r²SCAN+rVV10 predicts that RbLaO2 (space group P63/mmc) has a mass density of 5.46 g cm⁻³, a signed distance to the hull of all other phases (positive above) of -104 meV/atom and an E_coh of 5.55 eV/atom.
r²SCAN predicts that Ba3Si4Te (space group I4/mcm) has a mass density of 4.08 g cm⁻³, a signed distance to the hull of all other phases (positive above) of 52 meV/atom and an E_coh of 4.20 eV/atom.
r²SCAN+rVV10 gives SrYSb (space group P4/nmm) a mass density of 5.03 g cm⁻³, a signed distance to the hull of all other phases (positive above) of 63 meV/atom, an E_coh of 4.01 eV/atom and a N(EF) of 0.87 per eV per atom.
r²SCAN+rVV10 gives Li2MgSn6B16N16Se14 (space group P3) a mass density of 4.23 g cm⁻³, a signed distance to the hull of all other phases (positive above) of 30 meV/atom and an E_coh of 5.46 eV/atom.
r²SCAN predicts that Ni6B5 (space group C2/c) has a mass density of 7.54 g cm⁻³, a signed distance to the hull of all other phases (positive above) of 8 meV/atom, an E_coh of 5.61 eV/atom and a N(EF) of 0.38 per eV per atom.
r²SCAN gives Sc4V6C9 (space group Pm) (no spin) a mass density of 4.90 g cm⁻³, an E_coh of 6.50 eV/atom and a N(EF) of 0.285 per eV per atom.
SCAN gives Ba2YAgO3Te (space group P-421m) a mass density of 6.29 g cm⁻³.
r²SCAN gives ZrNbS3 (space group P21/m) a mass density of 4.71 g cm⁻³, a signed distance to the hull of all other phases (positive above) of 51 meV/atom, an E_coh of 5.75 eV/atom and a N(EF) of 0.36 per eV per atom.
r²SCAN predicts that Er2CdS4 spinel has a mass density of 5.51 g cm⁻³ and a signed distance to the hull of all other phases (positive above) of -13 meV/atom. As measured, it has a density of 5.41 g/cm³ (spinel, experimental).
r²SCAN+rVV10 predicts that YGaO3 (space group Pnma) has a mass density of 5.61 g cm⁻³, a signed distance to the hull of all other phases (positive above) of 47 meV/atom and an E_coh of 6.23 eV/atom.
r²SCAN+rVV10 gives CdSeS (space group P213) a mass density of 5.46 g cm⁻³, a signed distance to the hull of all other phases (positive above) of 51 meV/atom and an E_coh of 2.84 eV/atom.
r²SCAN+rVV10 predicts that Ge3I4Br2 (space group C2/m) has a mass density of 4.84 g cm⁻³, a signed distance to the hull of all other phases (positive above) of 12 meV/atom and an E_coh of 2.71 eV/atom.
r²SCAN predicts that ordered BaHf0.5Zr0.5O3 (space group Fm-3m) has a mass density of 7.22 g cm⁻³, a signed distance to the hull of all other phases (positive above) of 0 meV/atom and an E_coh of 6.94 eV/atom.
r²SCAN+D4 gives Ta9S (space group Amm2) a mass density of 15.77 g cm⁻³, a signed distance to the hull of all other phases (positive above) of 52 meV/atom and a N(EF) of 0.97 per eV per atom.
optB86b-vdW predicts that ordered SnSe0.5S0.5 (space group Cm) has a mass density of 5.61 g cm⁻³ and a signed distance to the hull of all other phases (positive above) of 13 meV/atom.
r²SCAN predicts that Pd2PtS (space group Cmcm) has a mass density of 11.42 g cm⁻³, a signed distance to the hull of all other phases (positive above) of 40 meV/atom, an E_coh of 4.45 eV/atom and a N(EF) of 0.34 per eV per atom.